Relaxed structures from a DFT study of SiH(CH3)3 adsorbed on Ir(111) precovered with 3.1 acac per nm²

They can include metastable forms and reference structures, such as a clean host or a free molecule. Learned potentials proposed many of the starting structures, and made any amorphous part.

A slab (C28H45Ir150O10Si), relaxed in rev-vdW-DF2 with the first 100 atoms held:
234
Lattice="13.643 0 0 -6.8215 11.8152 0 0 0 32.5" pbc="T T F"
Ir 1.364 0.788 6
Ir 4.093 0.788 6
Ir 6.821 0.788 6
Ir 9.55 0.788 6
Ir 12.279 0.788 6
Ir 0 3.151 6
Ir 2.729 3.151 6
Ir 5.457 3.151 6
Ir 8.186 3.151 6
Ir 10.914 3.151 6
Ir -1.364 5.514 6
Ir 1.364 5.514 6
Ir 4.093 5.514 6
Ir 6.822 5.514 6
Ir 9.55 5.514 6
Ir -2.729 7.877 6
Ir 0 7.877 6
Ir 2.729 7.877 6
Ir 5.457 7.877 6
Ir 8.186 7.877 6
Ir -4.093 10.24 6
Ir -1.364 10.24 6
Ir 1.364 10.24 6
Ir 4.093 10.24 6
Ir 6.822 10.24 6
Ir 0 0 8.228
Ir 2.729 0 8.228
Ir 5.457 0 8.228
Ir 8.186 0 8.228
Ir 10.914 0 8.228
Ir -1.364 2.363 8.228
Ir 1.364 2.363 8.228
Ir 4.093 2.363 8.228
Ir 6.822 2.363 8.228
Ir 9.55 2.363 8.228
Ir -2.729 4.726 8.228
Ir 0 4.726 8.228
Ir 2.729 4.726 8.228
Ir 5.457 4.726 8.228
Ir 8.186 4.726 8.228
Ir -4.093 7.089 8.228
Ir -1.364 7.089 8.228
Ir 1.364 7.089 8.228
Ir 4.093 7.089 8.228
Ir 6.821 7.089 8.228
Ir -5.457 9.452 8.228
Ir -2.729 9.452 8.228
Ir 0 9.452 8.228
Ir 2.729 9.452 8.228
Ir 5.457 9.452 8.228
Ir 0 1.575 10.456
Ir 2.729 1.575 10.456
Ir 5.457 1.575 10.456
Ir 8.186 1.575 10.456
Ir 10.914 1.575 10.456
Ir -1.364 3.938 10.456
Ir 1.364 3.938 10.456
Ir 4.093 3.938 10.456
Ir 6.822 3.938 10.456
Ir 9.55 3.938 10.456
Ir -2.729 6.301 10.456
Ir 0 6.301 10.456
Ir 2.729 6.301 10.456
Ir 5.457 6.301 10.456
Ir 8.186 6.301 10.456
Ir -4.093 8.665 10.456
Ir -1.364 8.665 10.456
Ir 1.364 8.665 10.456
Ir 4.093 8.665 10.456
Ir 6.821 8.665 10.456
Ir -5.457 11.027 10.456
Ir -2.729 11.027 10.456
Ir 0 11.027 10.456
Ir 2.729 11.027 10.456
Ir 5.457 11.027 10.456
Ir 1.364 0.788 12.684
Ir 4.093 0.788 12.684
Ir 6.821 0.788 12.684
Ir 9.55 0.788 12.684
Ir 12.279 0.788 12.684
Ir 0 3.151 12.684
Ir 2.729 3.151 12.684
Ir 5.457 3.151 12.684
Ir 8.186 3.151 12.684
Ir 10.914 3.151 12.684
Ir -1.364 5.514 12.684
Ir 1.364 5.514 12.684
Ir 4.093 5.514 12.684
Ir 6.822 5.514 12.684
Ir 9.55 5.514 12.684
Ir -2.729 7.877 12.684
Ir 0 7.877 12.684
Ir 2.729 7.877 12.684
Ir 5.457 7.877 12.684
Ir 8.186 7.877 12.684
Ir -4.093 10.24 12.684
Ir -1.364 10.24 12.684
Ir 1.364 10.24 12.684
Ir 4.093 10.24 12.684
Ir 6.822 10.24 12.684
Ir 5.46 0.019 14.896
Ir 8.197 0.01 14.903
Ir 10.904 0.007 14.923
Ir 1.343 2.354 14.883
Ir 4.096 2.372 14.905
Ir 6.817 2.374 14.928
Ir 9.551 2.357 14.908
Ir 12.274 2.355 14.904
Ir -2.719 4.744 14.913
Ir 0.008 4.74 14.893
Ir 2.729 4.727 14.909
Ir 5.454 4.724 14.906
Ir 8.178 4.726 14.892
Ir -4.084 7.103 14.91
Ir -1.362 7.089 14.932
Ir 1.36 7.088 14.896
Ir 4.069 7.088 14.926
Ir 6.819 7.124 14.914
Ir -2.733 9.442 14.904
Ir -0.015 9.444 14.899
Ir 5.431 9.44 14.94
Ir 2.722 9.465 14.921
Ir 8.176 9.463 14.949
Ir -4.113 11.807 14.887
Ir 6.81 11.809 14.9
Ir 2.725 1.575 17.033
Ir 8.178 6.282 17.049
Ir -0.021 11.015 17.038
Ir -2.71 11.056 17.041
Ir 5.46 1.547 17.131
Ir 8.19 1.579 17.137
Ir 10.941 1.602 17.095
Ir -1.327 3.928 17.07
Ir 1.345 3.884 17.055
Ir 4.102 3.915 17.149
Ir 6.858 3.953 17.112
Ir 9.56 3.974 17.054
Ir 2.745 6.217 17.089
Ir -2.696 6.266 17.142
Ir 5.481 6.319 17.052
Ir -4.086 8.647 17.147
Ir 4.055 8.63 17.135
Ir -1.352 8.666 17.103
Ir 1.344 8.68 17.098
Ir 6.812 8.657 17.148
Ir 2.728 11.037 17.11
Ir 5.45 11.023 17.088
Ir -5.388 11.055 17.104
Ir 0.008 1.533 17.232
Ir 0.054 6.295 17.209
O 2.254 6.024 19.06
C 1.034 6.683 19.138
C 1.329 8.212 19.131
C 5.777 11.242 19.135
O -5.509 11.576 19.093
C 0.118 0.467 19.152
O 10.774 1.785 19.234
C 8.382 1.547 19.311
O 5.208 1.604 19.3
C 4.245 3.808 19.307
O 6.633 4.186 19.285
O -2.988 6.306 19.289
C -3.948 8.516 19.29
O 3.733 8.6 19.256
O -1.569 8.923 19.261
O 6.651 8.97 19.265
O 2.464 11.127 19.281
C 5.459 4.625 19.529
C 9.643 2.255 19.574
C -2.74 9.319 19.572
H 4.887 11.657 19.629
C 8.394 0.129 19.669
H 7.525 2.079 19.733
H 3.363 4.301 19.732
H 0.513 8.727 19.652
H -4.824 8.989 19.744
C 4.412 2.441 19.807
C -3.768 7.147 19.8
C 2.617 8.49 19.819
C 6.195 9.996 19.825
H 6.076 6.636 20.022
H 0.875 2.243 20.123
H -0.003 5.081 20.14
H 10.479 4.105 20.25
H 4.312 6.323 20.181
H 0.026 10.572 20.245
H -2.152 11.292 20.169
C 0.099 1.482 20.285
H -0.876 1.981 20.332
C 5.315 5.899 20.314
C 0.194 6.153 20.286
H -0.764 6.685 20.345
H 8.681 3.998 20.379
H -3.895 10.93 20.398
C 9.627 3.451 20.476
C -2.878 10.522 20.454
H 2.809 1.392 20.708
C 0.562 11.439 20.661
H 8.183 6.325 20.78
H 6.661 0.4 20.93
C 3.654 2.022 21.034
C 9.154 6.768 21.064
H 0.739 6.282 21.242
H 0.294 0.977 21.253
C 2.63 8.531 21.324
C 6.166 9.965 21.329
H 5.454 5.646 21.384
H 9.716 3.094 21.52
H -2.669 10.206 21.497
H 3.257 2.882 21.587
H 9.722 6.012 21.621
H 1.098 11.1 21.564
H 4.29 1.407 21.686
H 2.911 7.527 21.688
H 8.953 7.646 21.693
H 1.64 8.77 21.731
H 6.11 8.932 21.699
H 3.379 9.247 21.687
H 7.106 10.419 21.691
H 5.339 10.568 21.726
H 6.703 2.877 21.864
H 9.036 0.968 22.784
C 6.684 3.277 22.89
H 7.357 4.148 22.914
H 5.663 3.635 23.095
H 5.954 0.03 23.206
C 8.947 1.369 23.805
H 9.683 2.181 23.91
C 5.984 0.55 24.175
Si 7.203 1.984 24.154
H 4.965 0.901 24.401
H 9.232 0.57 24.507
H -0.563 11.626 24.943
H 7.194 2.621 25.513

A slab (C28H45Ir150O10Si), relaxed in rev-vdW-DF2 with the first 100 atoms held:
234
Lattice="13.643 0 0 -6.8215 11.8152 0 0 0 32.5" pbc="T T F"
Ir 1.364 0.788 6
Ir 4.093 0.788 6
Ir 6.821 0.788 6
Ir 9.55 0.788 6
Ir 12.279 0.788 6
Ir 0 3.151 6
Ir 2.729 3.151 6
Ir 5.457 3.151 6
Ir 8.186 3.151 6
Ir 10.914 3.151 6
Ir -1.364 5.514 6
Ir 1.364 5.514 6
Ir 4.093 5.514 6
Ir 6.822 5.514 6
Ir 9.55 5.514 6
Ir -2.729 7.877 6
Ir 0 7.877 6
Ir 2.729 7.877 6
Ir 5.457 7.877 6
Ir 8.186 7.877 6
Ir -4.093 10.24 6
Ir -1.364 10.24 6
Ir 1.364 10.24 6
Ir 4.093 10.24 6
Ir 6.822 10.24 6
Ir 0 0 8.228
Ir 2.729 0 8.228
Ir 5.457 0 8.228
Ir 8.186 0 8.228
Ir 10.914 0 8.228
Ir -1.364 2.363 8.228
Ir 1.364 2.363 8.228
Ir 4.093 2.363 8.228
Ir 6.822 2.363 8.228
Ir 9.55 2.363 8.228
Ir -2.729 4.726 8.228
Ir 0 4.726 8.228
Ir 2.729 4.726 8.228
Ir 5.457 4.726 8.228
Ir 8.186 4.726 8.228
Ir -4.093 7.089 8.228
Ir -1.364 7.089 8.228
Ir 1.364 7.089 8.228
Ir 4.093 7.089 8.228
Ir 6.821 7.089 8.228
Ir -5.457 9.452 8.228
Ir -2.729 9.452 8.228
Ir 0 9.452 8.228
Ir 2.729 9.452 8.228
Ir 5.457 9.452 8.228
Ir 0 1.575 10.456
Ir 2.729 1.575 10.456
Ir 5.457 1.575 10.456
Ir 8.186 1.575 10.456
Ir 10.914 1.575 10.456
Ir -1.364 3.938 10.456
Ir 1.364 3.938 10.456
Ir 4.093 3.938 10.456
Ir 6.822 3.938 10.456
Ir 9.55 3.938 10.456
Ir -2.729 6.301 10.456
Ir 0 6.301 10.456
Ir 2.729 6.301 10.456
Ir 5.457 6.301 10.456
Ir 8.186 6.301 10.456
Ir -4.093 8.665 10.456
Ir -1.364 8.665 10.456
Ir 1.364 8.665 10.456
Ir 4.093 8.665 10.456
Ir 6.821 8.665 10.456
Ir -5.457 11.027 10.456
Ir -2.729 11.027 10.456
Ir 0 11.027 10.456
Ir 2.729 11.027 10.456
Ir 5.457 11.027 10.456
Ir 1.364 0.788 12.684
Ir 4.093 0.788 12.684
Ir 6.821 0.788 12.684
Ir 9.55 0.788 12.684
Ir 12.279 0.788 12.684
Ir 0 3.151 12.684
Ir 2.729 3.151 12.684
Ir 5.457 3.151 12.684
Ir 8.186 3.151 12.684
Ir 10.914 3.151 12.684
Ir -1.364 5.514 12.684
Ir 1.364 5.514 12.684
Ir 4.093 5.514 12.684
Ir 6.822 5.514 12.684
Ir 9.55 5.514 12.684
Ir -2.729 7.877 12.684
Ir 0 7.877 12.684
Ir 2.729 7.877 12.684
Ir 5.457 7.877 12.684
Ir 8.186 7.877 12.684
Ir -4.093 10.24 12.684
Ir -1.364 10.24 12.684
Ir 1.364 10.24 12.684
Ir 4.093 10.24 12.684
Ir 6.822 10.24 12.684
Ir 5.46 0.019 14.897
Ir 8.196 0.01 14.903
Ir 10.904 0.007 14.923
Ir 1.343 2.354 14.883
Ir 4.096 2.372 14.905
Ir 6.817 2.374 14.927
Ir 9.551 2.357 14.908
Ir 12.274 2.354 14.904
Ir -2.719 4.744 14.913
Ir 0.008 4.74 14.893
Ir 2.729 4.727 14.909
Ir 5.454 4.724 14.906
Ir 8.178 4.726 14.892
Ir -4.084 7.103 14.91
Ir -1.362 7.089 14.932
Ir 1.359 7.088 14.896
Ir 4.069 7.088 14.926
Ir 6.819 7.124 14.913
Ir -2.733 9.442 14.904
Ir -0.015 9.444 14.899
Ir 5.431 9.44 14.94
Ir 2.722 9.465 14.921
Ir 8.176 9.463 14.949
Ir -4.113 11.807 14.887
Ir 6.81 11.809 14.9
Ir 2.725 1.575 17.033
Ir 8.178 6.282 17.049
Ir -0.021 11.015 17.039
Ir -2.71 11.056 17.042
Ir 5.461 1.547 17.131
Ir 8.19 1.579 17.137
Ir 10.941 1.602 17.095
Ir -1.327 3.927 17.07
Ir 1.344 3.884 17.055
Ir 4.102 3.915 17.148
Ir 6.858 3.954 17.112
Ir 9.56 3.973 17.054
Ir 2.745 6.217 17.089
Ir -2.696 6.266 17.142
Ir 5.481 6.319 17.052
Ir -4.086 8.647 17.147
Ir 4.055 8.63 17.135
Ir -1.352 8.666 17.103
Ir 1.344 8.68 17.098
Ir 6.812 8.658 17.148
Ir 2.728 11.037 17.11
Ir 5.45 11.023 17.088
Ir -5.388 11.056 17.105
Ir 0.008 1.533 17.232
Ir 0.054 6.295 17.209
O 2.253 6.024 19.06
C 1.034 6.683 19.138
C 1.329 8.212 19.131
C 5.777 11.242 19.135
O -5.509 11.578 19.094
C 0.117 0.468 19.152
O 10.773 1.787 19.234
C 8.381 1.547 19.31
O 5.208 1.606 19.301
C 4.246 3.81 19.308
O 6.634 4.185 19.285
O -2.99 6.303 19.289
C -3.947 8.515 19.29
O 3.733 8.601 19.256
O -1.568 8.921 19.261
O 6.651 8.971 19.265
O 2.461 11.127 19.281
C 5.46 4.626 19.529
C 9.642 2.254 19.577
C -2.738 9.318 19.572
H 4.886 11.657 19.629
C 8.393 0.13 19.672
H 7.523 2.079 19.732
H 3.364 4.304 19.732
H 0.513 8.728 19.651
H -4.823 8.989 19.744
C 4.409 2.441 19.804
C -3.769 7.145 19.8
C 2.618 8.49 19.819
C 6.196 9.996 19.825
H 6.079 6.637 20.017
H 0.87 2.246 20.122
H -0.004 5.08 20.139
H 4.315 6.326 20.176
H -2.148 11.289 20.168
C 0.097 1.483 20.285
H -0.88 1.979 20.332
H 10.478 4.098 20.268
C 5.317 5.902 20.31
C 0.193 6.153 20.286
H -0.765 6.685 20.343
H 0.042 10.565 20.277
H 8.68 3.994 20.389
H -3.892 10.929 20.397
C 9.624 3.444 20.486
C -2.875 10.52 20.453
H 2.804 1.379 20.688
C 0.569 11.446 20.674
H 8.184 6.32 20.78
H 6.66 0.404 20.931
C 3.639 2.017 21.022
C 9.153 6.767 21.064
H 0.737 6.282 21.242
H 0.294 0.978 21.253
C 2.63 8.527 21.324
C 6.168 9.966 21.329
H 5.455 5.651 21.381
H 9.708 3.08 21.529
H -2.667 10.205 21.496
H 3.229 2.875 21.571
H 9.723 6.014 21.623
H 1.111 11.132 21.583
H 4.274 1.409 21.682
H 2.888 7.516 21.685
H 8.949 7.645 21.691
H 1.645 8.787 21.73
H 6.115 8.933 21.699
H 3.394 9.225 21.69
H 7.107 10.423 21.69
H 5.339 10.567 21.726
H 6.685 2.881 21.861
H 9.005 0.989 22.859
C 6.643 3.292 22.882
H 7.314 4.165 22.911
H 5.617 3.651 23.061
H 5.926 0.044 23.21
C 8.893 1.408 23.871
H 9.619 2.228 23.975
C 5.927 0.573 24.175
Si 7.137 2.015 24.172
H 4.9 0.919 24.371
H 9.17 0.625 24.593
H -0.635 11.659 24.957
H 7.09 2.665 25.523

A slab (C28H45Ir150O10Si), relaxed in rev-vdW-DF2 with the first 100 atoms held:
234
Lattice="13.643 0 0 -6.8215 11.8152 0 0 0 32.5" pbc="T T F"
Ir 1.364 0.788 6
Ir 4.093 0.788 6
Ir 6.821 0.788 6
Ir 9.55 0.788 6
Ir 12.279 0.788 6
Ir 0 3.151 6
Ir 2.729 3.151 6
Ir 5.457 3.151 6
Ir 8.186 3.151 6
Ir 10.914 3.151 6
Ir -1.364 5.514 6
Ir 1.364 5.514 6
Ir 4.093 5.514 6
Ir 6.822 5.514 6
Ir 9.55 5.514 6
Ir -2.729 7.877 6
Ir 0 7.877 6
Ir 2.729 7.877 6
Ir 5.457 7.877 6
Ir 8.186 7.877 6
Ir -4.093 10.24 6
Ir -1.364 10.24 6
Ir 1.364 10.24 6
Ir 4.093 10.24 6
Ir 6.822 10.24 6
Ir 0 0 8.228
Ir 2.729 0 8.228
Ir 5.457 0 8.228
Ir 8.186 0 8.228
Ir 10.914 0 8.228
Ir -1.364 2.363 8.228
Ir 1.364 2.363 8.228
Ir 4.093 2.363 8.228
Ir 6.822 2.363 8.228
Ir 9.55 2.363 8.228
Ir -2.729 4.726 8.228
Ir 0 4.726 8.228
Ir 2.729 4.726 8.228
Ir 5.457 4.726 8.228
Ir 8.186 4.726 8.228
Ir -4.093 7.089 8.228
Ir -1.364 7.089 8.228
Ir 1.364 7.089 8.228
Ir 4.093 7.089 8.228
Ir 6.821 7.089 8.228
Ir -5.457 9.452 8.228
Ir -2.729 9.452 8.228
Ir 0 9.452 8.228
Ir 2.729 9.452 8.228
Ir 5.457 9.452 8.228
Ir 0 1.575 10.456
Ir 2.729 1.575 10.456
Ir 5.457 1.575 10.456
Ir 8.186 1.575 10.456
Ir 10.914 1.575 10.456
Ir -1.364 3.938 10.456
Ir 1.364 3.938 10.456
Ir 4.093 3.938 10.456
Ir 6.822 3.938 10.456
Ir 9.55 3.938 10.456
Ir -2.729 6.301 10.456
Ir 0 6.301 10.456
Ir 2.729 6.301 10.456
Ir 5.457 6.301 10.456
Ir 8.186 6.301 10.456
Ir -4.093 8.665 10.456
Ir -1.364 8.665 10.456
Ir 1.364 8.665 10.456
Ir 4.093 8.665 10.456
Ir 6.821 8.665 10.456
Ir -5.457 11.027 10.456
Ir -2.729 11.027 10.456
Ir 0 11.027 10.456
Ir 2.729 11.027 10.456
Ir 5.457 11.027 10.456
Ir 1.364 0.788 12.684
Ir 4.093 0.788 12.684
Ir 6.821 0.788 12.684
Ir 9.55 0.788 12.684
Ir 12.279 0.788 12.684
Ir 0 3.151 12.684
Ir 2.729 3.151 12.684
Ir 5.457 3.151 12.684
Ir 8.186 3.151 12.684
Ir 10.914 3.151 12.684
Ir -1.364 5.514 12.684
Ir 1.364 5.514 12.684
Ir 4.093 5.514 12.684
Ir 6.822 5.514 12.684
Ir 9.55 5.514 12.684
Ir -2.729 7.877 12.684
Ir 0 7.877 12.684
Ir 2.729 7.877 12.684
Ir 5.457 7.877 12.684
Ir 8.186 7.877 12.684
Ir -4.093 10.24 12.684
Ir -1.364 10.24 12.684
Ir 1.364 10.24 12.684
Ir 4.093 10.24 12.684
Ir 6.822 10.24 12.684
Ir 5.46 0.019 14.896
Ir 8.195 0.01 14.903
Ir 10.903 0.006 14.925
Ir 1.343 2.354 14.883
Ir 4.097 2.373 14.906
Ir 6.817 2.374 14.926
Ir 9.551 2.357 14.907
Ir 12.273 2.354 14.905
Ir -2.72 4.743 14.913
Ir 0.008 4.739 14.893
Ir 2.728 4.727 14.909
Ir 5.454 4.723 14.906
Ir 8.178 4.725 14.892
Ir -4.083 7.103 14.909
Ir -1.362 7.088 14.931
Ir 1.359 7.088 14.896
Ir 4.068 7.088 14.925
Ir 6.82 7.125 14.912
Ir -2.733 9.442 14.905
Ir -0.015 9.444 14.9
Ir 5.431 9.44 14.939
Ir 2.721 9.466 14.921
Ir 8.177 9.465 14.949
Ir -4.112 11.807 14.888
Ir 6.81 11.809 14.901
Ir 2.725 1.575 17.034
Ir 5.482 6.322 17.047
Ir 8.178 6.283 17.047
Ir -0.021 11.016 17.041
Ir -2.709 11.056 17.042
Ir 5.462 1.546 17.13
Ir 8.19 1.579 17.134
Ir 10.94 1.601 17.095
Ir -1.328 3.927 17.071
Ir 1.344 3.883 17.055
Ir 6.859 3.953 17.111
Ir 9.559 3.972 17.055
Ir 2.744 6.217 17.089
Ir -2.696 6.264 17.142
Ir -4.086 8.648 17.146
Ir 4.054 8.631 17.134
Ir -1.352 8.663 17.101
Ir 1.344 8.679 17.099
Ir 6.813 8.659 17.146
Ir 2.724 11.037 17.114
Ir 5.449 11.022 17.089
Ir -5.387 11.056 17.108
Ir 0.007 1.532 17.234
Ir 4.101 3.917 17.151
Ir 0.053 6.295 17.208
O 2.25 6.022 19.061
C 1.029 6.683 19.138
C 1.332 8.21 19.132
C 5.776 11.238 19.135
O -5.51 11.58 19.101
C 0.112 0.467 19.154
O 10.762 1.786 19.232
C 8.367 1.539 19.296
O 5.211 1.604 19.302
C 4.245 3.806 19.325
O 6.635 4.157 19.285
O -3.009 6.294 19.29
C -3.943 8.515 19.293
O 3.737 8.6 19.253
O -1.557 8.883 19.256
O 6.657 8.97 19.261
O 2.428 11.111 19.284
C 5.461 4.616 19.507
C 9.629 2.243 19.583
H 0.52 8.738 19.649
C -2.719 9.293 19.574
H 4.885 11.65 19.632
C 8.397 0.131 19.707
H 7.513 2.071 19.724
H 3.363 4.308 19.738
H -4.81 9.005 19.744
C 4.378 2.423 19.782
H 6.051 6.671 19.827
C -3.8 7.136 19.787
C 2.625 8.476 19.819
C 6.2 9.993 19.824
H 0.835 2.263 20.121
H -0.005 5.076 20.133
C 5.338 5.933 20.224
H 4.317 6.324 20.16
H -2.096 11.254 20.165
C 0.078 1.484 20.285
H -0.908 1.962 20.332
H 10.456 4.074 20.325
C 0.184 6.15 20.281
H -0.777 6.676 20.332
H -3.844 10.913 20.417
H 2.769 1.263 20.52
C 9.61 3.405 20.528
H 8.66 3.947 20.457
C -2.831 10.495 20.459
H 0.257 10.51 20.624
H 8.145 6.231 20.681
C 0.658 11.513 20.818
H 6.657 0.41 20.947
C 3.527 1.953 20.927
C 9.068 6.739 21.012
H 0.72 6.281 21.242
H 0.287 0.986 21.253
H 5.593 5.758 21.287
C 2.644 8.482 21.324
C 6.176 9.958 21.328
H 3.021 2.781 21.437
H -2.614 10.174 21.498
H 4.141 1.385 21.641
H 9.706 3.009 21.559
H 9.643 6.025 21.616
H 8.779 7.611 21.614
H 2.757 7.436 21.662
H 1.702 8.862 21.736
H 6.147 8.924 21.697
H 3.494 9.061 21.704
H 7.105 10.436 21.687
H 5.335 10.541 21.727
H 6.41 3.194 21.847
H 1.244 11.479 21.755
H 3.765 4.869 22.59
C 6.528 3.037 22.931
H 7.602 2.899 23.127
H 6.016 2.098 23.197
H 6.556 5.731 23.518
C 4.001 4.694 23.651
Si 5.848 4.472 23.938
H 3.446 3.799 23.974
H 3.616 5.551 24.225
C 6.177 4.185 25.766
H 7.253 4.077 25.966
H 5.678 3.267 26.114
H 5.804 5.02 26.377

A slab (C28H45Ir150O10Si), relaxed in rev-vdW-DF2 with the first 100 atoms held:
234
Lattice="13.643 0 0 -6.8215 11.8152 0 0 0 32.5" pbc="T T F"
Ir 1.364 0.788 6
Ir 4.093 0.788 6
Ir 6.822 0.788 6
Ir 9.55 0.788 6
Ir 12.279 0.788 6
Ir 0 3.151 6
Ir 2.729 3.151 6
Ir 5.457 3.151 6
Ir 8.186 3.151 6
Ir 10.914 3.151 6
Ir -1.364 5.514 6
Ir 1.364 5.514 6
Ir 4.093 5.514 6
Ir 6.822 5.514 6
Ir 9.55 5.514 6
Ir -2.729 7.877 6
Ir 0 7.877 6
Ir 2.729 7.877 6
Ir 5.457 7.877 6
Ir 8.186 7.877 6
Ir -4.093 10.24 6
Ir -1.364 10.24 6
Ir 1.364 10.24 6
Ir 4.093 10.24 6
Ir 6.822 10.24 6
Ir 0 0 8.228
Ir 2.729 0 8.228
Ir 5.457 0 8.228
Ir 8.186 0 8.228
Ir 10.914 0 8.228
Ir -1.364 2.363 8.228
Ir 1.364 2.363 8.228
Ir 4.093 2.363 8.228
Ir 6.822 2.363 8.228
Ir 9.55 2.363 8.228
Ir -2.729 4.726 8.228
Ir 0 4.726 8.228
Ir 2.729 4.726 8.228
Ir 5.457 4.726 8.228
Ir 8.186 4.726 8.228
Ir -4.093 7.089 8.228
Ir -1.364 7.089 8.228
Ir 1.364 7.089 8.228
Ir 4.093 7.089 8.228
Ir 6.822 7.089 8.228
Ir -5.457 9.452 8.228
Ir -2.729 9.452 8.228
Ir 0 9.452 8.228
Ir 2.729 9.452 8.228
Ir 5.457 9.452 8.228
Ir 0 1.575 10.456
Ir 2.729 1.575 10.456
Ir 5.457 1.575 10.456
Ir 8.186 1.575 10.456
Ir 10.914 1.575 10.456
Ir -1.364 3.938 10.456
Ir 1.364 3.938 10.456
Ir 4.093 3.938 10.456
Ir 6.822 3.938 10.456
Ir 9.55 3.938 10.456
Ir -2.729 6.301 10.456
Ir 0 6.301 10.456
Ir 2.729 6.301 10.456
Ir 5.457 6.301 10.456
Ir 8.186 6.301 10.456
Ir -4.093 8.664 10.456
Ir -1.364 8.664 10.456
Ir 1.364 8.664 10.456
Ir 4.093 8.664 10.456
Ir 6.822 8.664 10.456
Ir -5.457 11.028 10.456
Ir -2.729 11.028 10.456
Ir 0 11.028 10.456
Ir 2.729 11.028 10.456
Ir 5.457 11.028 10.456
Ir 1.364 0.788 12.684
Ir 4.093 0.788 12.684
Ir 6.822 0.788 12.684
Ir 9.55 0.788 12.684
Ir 12.279 0.788 12.684
Ir 0 3.151 12.684
Ir 2.729 3.151 12.684
Ir 5.457 3.151 12.684
Ir 8.186 3.151 12.684
Ir 10.914 3.151 12.684
Ir -1.364 5.514 12.684
Ir 1.364 5.514 12.684
Ir 4.093 5.514 12.684
Ir 6.822 5.514 12.684
Ir 9.55 5.514 12.684
Ir -2.729 7.877 12.684
Ir 0 7.877 12.684
Ir 2.729 7.877 12.684
Ir 5.457 7.877 12.684
Ir 8.186 7.877 12.684
Ir -4.093 10.24 12.684
Ir -1.364 10.24 12.684
Ir 1.364 10.24 12.684
Ir 4.093 10.24 12.684
Ir 6.822 10.24 12.684
Ir 5.461 0.019 14.895
Ir 8.195 0.01 14.903
Ir 10.903 0.008 14.925
Ir 1.344 2.355 14.883
Ir 4.097 2.372 14.906
Ir 6.817 2.375 14.93
Ir 9.551 2.357 14.907
Ir 12.273 2.355 14.905
Ir -2.72 4.744 14.913
Ir 0.008 4.739 14.894
Ir 2.73 4.726 14.91
Ir 5.454 4.723 14.907
Ir 8.177 4.726 14.894
Ir -4.084 7.103 14.91
Ir -1.362 7.089 14.929
Ir 1.361 7.088 14.896
Ir 4.068 7.088 14.927
Ir 6.818 7.125 14.915
Ir -2.732 9.442 14.907
Ir -0.015 9.444 14.9
Ir 5.43 9.441 14.94
Ir 2.722 9.466 14.921
Ir 8.174 9.463 14.946
Ir -4.113 11.808 14.886
Ir 6.809 11.81 14.9
Ir 2.726 1.574 17.033
Ir -0.02 11.016 17.041
Ir -2.708 11.056 17.04
Ir 5.462 1.544 17.13
Ir 8.194 1.58 17.138
Ir 10.939 1.605 17.098
Ir -1.328 3.927 17.073
Ir 1.346 3.883 17.055
Ir 6.859 3.955 17.117
Ir 9.559 3.975 17.054
Ir 2.746 6.215 17.091
Ir -2.692 6.265 17.139
Ir 5.48 6.319 17.052
Ir 8.175 6.283 17.05
Ir 4.054 8.631 17.135
Ir -4.088 8.65 17.139
Ir -1.353 8.662 17.104
Ir 1.345 8.681 17.097
Ir 6.809 8.659 17.149
Ir 2.726 11.039 17.113
Ir 5.449 11.026 17.09
Ir -5.388 11.053 17.099
Ir 0.011 1.533 17.231
Ir 4.102 3.912 17.157
Ir 0.053 6.298 17.203
C 0.135 0.467 19.147
O 2.239 6.016 19.061
C 1.024 6.687 19.13
C 1.333 8.212 19.129
C 5.782 11.256 19.135
O -5.5 11.562 19.087
O 10.775 1.82 19.233
C 8.381 1.547 19.296
O 5.228 1.574 19.289
C 4.229 3.762 19.303
O 6.61 4.197 19.295
O -3.018 6.321 19.298
C -3.94 8.549 19.308
O 3.738 8.595 19.255
O -1.552 8.877 19.264
O 6.643 8.98 19.269
O 2.442 11.115 19.281
C 5.423 4.61 19.534
C 9.644 2.232 19.632
H 0.522 8.742 19.645
C -2.708 9.299 19.582
H 4.9 11.683 19.634
C 8.416 0.136 19.711
H 7.528 2.072 19.734
H 3.337 4.228 19.742
C -3.894 7.138 19.706
H -4.806 9.062 19.733
C 4.464 2.412 19.831
C 2.625 8.473 19.819
C 6.19 10.007 19.827
H 5.962 6.647 20.022
H 0.946 2.213 20.111
H -0.028 5.092 20.119
H 4.216 6.25 20.21
H -2.015 11.228 20.197
C 0.142 1.481 20.277
H -0.816 2.015 20.324
H 10.32 4.13 20.349
H 8.175 5.829 20.306
C 5.24 5.876 20.323
C 0.163 6.167 20.264
H -0.798 6.696 20.293
H -3.793 10.993 20.34
C -2.809 10.517 20.45
H 0.265 10.53 20.634
C 9.641 3.322 20.66
C 8.773 6.648 20.738
H 8.632 3.715 20.826
C 0.7 11.517 20.841
H 2.876 1.539 20.933
H 6.722 0.43 21.014
C 3.836 2.042 21.144
H 8.104 7.446 21.08
H 0.317 0.975 21.248
H 0.682 6.305 21.233
C 2.637 8.48 21.324
C 6.153 9.981 21.331
H 5.413 5.629 21.391
H -2.683 10.197 21.504
H 10.027 2.898 21.607
H 9.334 6.237 21.593
H 4.47 1.334 21.694
H 2.752 7.434 21.662
H 1.691 8.855 21.732
H 6.083 8.951 21.706
H 3.483 9.062 21.708
H 7.097 10.425 21.695
H 5.331 10.596 21.722
H 3.623 2.929 21.757
H 1.314 11.439 21.757
H 0.949 3.798 22.059
H -1.876 5.255 22.057
H 12.076 2.416 23.105
C 0.87 3.715 23.153
C -1.872 5.159 23.152
H 1.42 2.814 23.466
H -2.917 5.117 23.497
H 1.373 4.59 23.596
H -1.417 6.073 23.567
Si -0.924 3.633 23.707
C -1.007 3.476 25.581
H -0.473 2.579 25.932
H 11.596 3.405 25.932
H -0.548 4.35 26.068
